{"formula": "isolated Ru adatom on Co(0001) under 1.5% biaxial compressive strain", "xc": "transition-state theory on RPBE", "remark": "not checked against measurements", "rate per path of hopping in the easiest direction (25 °C) [s⁻¹]": 2.6e+10, "rate per path of hopping in the easiest direction (100 °C) [s⁻¹]": 6.2e+10}
{"formula": "the reaction MoN(CO)2* → Mo(CO)2* + N* on Mo/N-terminated β-Mo2N(001)", "xc": "rev-vdW-DF2", "remark": "this method puts whole depositions too far uphill; the surface itself rearranges", "reaction energy (each species adsorbed separately) [eV]": -0.56}
{"formula": "gas-phase reaction SnMe3(OAc) → SnMe3 + OAc", "xc": "PBE0-D3(BJ)", "remark": "not checked against measurements", "bond dissociation enthalpy at 298 K [kJ/mol]": 382.5, "reaction entropy at 298 K and 1 bar [J/(mol K)]": 181}
{"formula": "Nb on W's site in free-standing monolayer WS2 (2H) under 2% biaxial compression", "xc": "dielectric-dependent range-separated hybrid r²SCAN", "remark": "depends on the cell's size; such values missed their lab check", "transition level above valence band (0/-1) [eV]": 0.90, "transition level below conduction band (0/-1) [eV]": 2.22, "transition level relative to the vacuum level (0/-1) [eV]": -5.46}
{"formula": "HfO2 on In-terminated InP(001)", "case": "O atom (bonded to 4 Hf at 2.08 to 2.24 Å; 4.0 Å into the amorphous HfO2 from the interface) in a stack", "xc": "HSE", "remark": "one small model of the interface", "intrinsic-atomic-orbital (IAO) charge of O (ground state) [e]": -0.74}
{"formula": "HfO2 on Si(001) with a nitrided SiO2 interfacial layer", "case": "Si atom (bonded to 2 O at 1.64 to 1.75 Å and 2 N at 1.68 to 1.69 Å; 1.1 Å into the amorphous SiO2 from the SiO2/HfO2 interface nearest the channel's lower face) in a stack", "xc": "r²SCAN ΔSCF on HSE06 geometries", "remark": "atoms' shifts narrowly missed their lab check; one small model of the interface; the frozen core made Si's shifts 12% too large in test molecules; includes this model's interface dipole", "core-level Si 2p binding-energy shift (relative to the mean line inside the Si) [eV]": 3.06}
{"formula": "gaseous Sn(allyl)Me3", "case": "name: (allyl)trimethyltin", "xc": "ωB97M-V without VV10//ωB97X-D3(BJ)", "dipole moment [D]": 0.80}
{"formula": "dissociative ionization of gaseous AlH(OH) to AlH⁺ + OH + 2e⁻ by electron impact", "xc": "r²SCAN-D4//ωB97X-D3(BJ)", "remark": "not checked against measurements", "thermochemical threshold energy at 0 K [eV]": 12.27}
{"formula": "bixbyite In2O3", "case": "interstitial Cu diffusion, path: the lowest for long-range travel, charge +2", "xc": "GGA-PBEsol", "remark": "a rival form or path lies close; the supercell may bias an open shell's anisotropy; not checked against measurements", "lowest principal value of the saddle's elastic dipole less the ground state's orientation average (positive if it expands the crystal) [eV]": 3.0, "middle principal value of the saddle's elastic dipole less the ground state's orientation average (positive if it expands the crystal) [eV]": 4.0, "highest principal value of the saddle's elastic dipole less the ground state's orientation average (positive if it expands the crystal) [eV]": 6.8}
{"formula": "B2 AlNi", "sg": "Pm-3m, #221", "case": "Rh replacing Ni", "xc": "GGA-PBEsol", "remark": "not checked against measurements", "isotropic principal value of the elastic dipole (positive if it expands the crystal) [eV]": 3.8}
{"formula": "ferroelectric TaLiO3", "sg": "R3c, #161", "case": "B replacing O, in the growth that favours it most, with chemical potentials relative to the elements of -0.67 eV for B and -4.06 eV for O", "xc": "r²SCAN with HSE06 band edges", "remark": "not checked against measurements", "formation energy with Fermi level at valence band top (charge +4) [eV]": -11.72, "formation energy with Fermi level at valence band top (charge +3) [eV]": -8.43}
{"formula": "pair of neutral Si and Ti atoms in vacuum", "case": "lowest electronic state found, classical scattering by the repulsive part of the potential, by centre-of-mass energy", "xc": "scalar-relativistic LDA", "remark": "not checked against measurements", "momentum-transfer cross section (at 100 eV) [Å²]": 3.10, "momentum-transfer cross section (at 300 eV) [Å²]": 1.81, "momentum-transfer cross section (at 1000 eV) [Å²]": 0.802, "momentum-transfer cross section (at 3000 eV) [Å²]": 0.357}
{"formula": "bare monoclinic WO3(001) substrate", "case": "ordered monolayer of the sulfonic acid C18H38O3S (R-SO3H → RSO3* + H*, R = octadecyl, H* on a surface anion)", "xc": "r²SCAN+rVV10 on rev-vdW-DF2 geometries", "remark": "not checked against measurements; a small difference, which magnifies errors; at one density or more, protons moved, so the layer isn't quite the equation's product", "reaction energy per added molecule (on going from 1.84 to 3.69 per nm², negative if favourable) [eV]": -2.9}
{"formula": "rutile TiO2 with 1 Ca for Ti and 2 Ta for Ti in 8 formula units", "case": "lowest arrangement found, stress-free, space group Cm, the ideal rutile cell's axes a ≤ b", "xc": "r²SCAN+rVV10", "remark": "this method missed its lab check; the cell is polar, so this may be a frozen ferroelectric's response; undoped rutile TiO2 comes out much too soft", "soft-mode frequency along a [cm-1]": 56, "soft-mode frequency along b [cm-1]": 56, "soft-mode frequency along c [cm-1]": 93, "soft-mode share of the ionic permittivity along a": 0.27, "soft-mode share of the ionic permittivity along b": 0.27, "soft-mode share of the ionic permittivity along c": 0.25}
{"formula": "gas-phase EI fragmentation pathway SiF3(NH3) + e⁻ → SiF2(NH3) + F⁺ + 2e⁻", "xc": "ωB97M-V//ωB97X-D3(BJ)", "remark": "not checked against measurements", "thermochemical threshold energy at 0 K [eV]": 21.54}
{"formula": "bcc Mo(110) / 45.5 O atoms per nm² / hcp Ru(0001) junction", "case": "listed from the bottom up, matched at 14:15 surface cells, strained by up to 1.4%, each crystal's close-packed rows turned from the last one's by 11°", "xc": "r²SCAN", "remark": "an idealized interface; a lower structure may exist", "mean Bader charge of the interlayer's O atoms [e]": -1.12, "shortest O-Mo distance [Å]": 1.67, "shortest O-Ru distance [Å]": 3.39}
{"formula": "the reaction Al(EtCp)(CH3)2* → Al(CH3)2* + (EtCp)* on Al-terminated RuAl(100)", "xc": "optB88-vdW//rev-vdW-DF2", "remark": "this method puts whole depositions too far uphill", "reaction energy (each species adsorbed separately) [eV]": 0.19}
{"formula": "gaseous ZrF4(py)⁺", "case": "doublet, in loosely held pieces, cation of: tetrafluoro(pyridine)zirconium", "xc": "ωB97X-D3(BJ)", "shortest Zr-F distance [Å]": 1.884, "Zr-N distance [Å]": 3.767}
{"formula": "amorphous InGaZnO4 quenched at 270 K/ps", "case": "O atom (of a hydroxyl; neighbours Ga at 1.86 Å (which has 4 O); H at 0.974 Å; 0.97 Å from the defect) at interstitial H (charge -1; as a hydroxyl; nearest metals Ga at 2.2 Å, Ga at 2.3 Å, Ga at 2.6 Å, Zn at 2.7 Å and Ga at 2.8 Å)", "xc": "r²SCAN", "remark": "not checked against measurements; a learned potential made the glass; metals trap two of the electrons, and in HSE06 such forms are almost never as stable as charge +1; includes a lasting rearrangement of the glass; without the cell's charged background, about 0.2 eV higher per unit of positive charge; with the core hole its sign may differ", "initial-state O 1s binding-energy shift (relative to its element's mean in the defect-free film) [eV]": 0.32, "initial-state O 1s binding-energy shift (relative to the same atom without the defect) [eV]": 0.89}
{"formula": "the reaction SiH3Br* → SiH3* + Br* on Si-terminated C54-TiSi2(111) precovered with 17.6 Si per nm²", "case": "1.36 nm² cell", "xc": "harmonic transition-state theory on RPBE//rev-vdW-DF2", "remark": "the surface itself rearranges; the layer rearranges into a lower form than its reference; the layer has a lower arrangement that the search missed; counts from the reactant's rearranged layer; the search may have missed a lower arrangement of the layer; the reactant is unbound in this method, so this means little", "log10 of the forward rate constant in s⁻¹ (200 °C)": 5.7, "log10 of the forward rate constant in s⁻¹ (300 °C)": 6.8, "log10 of the forward rate constant in s⁻¹ (400 °C)": 7.5}
{"formula": "one Zn atom on free-standing monolayer 1H-MoS2 with two neighbouring empty S columns", "case": "where it lands", "xc": "r²SCAN+rVV10", "remark": "this method missed its lab check", "distance from the sheet's mid-plane [Å]": 1.73}
{"formula": "Ru", "sg": "P6_3/mmc, #194", "case": "Ta_Ru at the (10-12) CTB", "xc": "r²SCAN", "remark": "not checked against measurements", "segregation energy (on the tighter site in the fault plane, negative if bound) [eV]": 0.092, "segregation energy (on the lowest site near the fault, negative if bound) [eV]": -0.542}
{"formula": "In-Ga-Zn oxide (amorphous, 2:1:1 metal atomic ratio)", "case": "In atom (bonded to 5 O and 1 H; to 5 O without the defect; 2.08 Å from the defect) at interstitial H (charge -1; as H on metal; nearest metals Ga at 1.8 Å, In at 2.1 Å, Zn at 2.6 Å, Zn at 2.7 Å and In at 3.0 Å)", "xc": "LAK on r²SCAN geometries", "remark": "such values missed their lab check, which had only other elements; a learned potential made the glass; usually not the lowest form at this charge", "quadrupole coupling C_Q of ¹¹⁵In [MHz]": -172}
{"formula": "the gas-phase reaction Al(N(CH3)2)2(iPr-amd) → AlH(N(CH3)2)(iPr-amd) + CH3NCH2", "case": "iPr-amd: N,N'-diisopropylacetamidinate", "xc": "RPBE//PBE0-D3(BJ)", "remark": "the same calculation in ωB97M-V missed its lab check on main-group barriers", "activation enthalpy at 298 K (one step) [kJ/mol]": 203.0}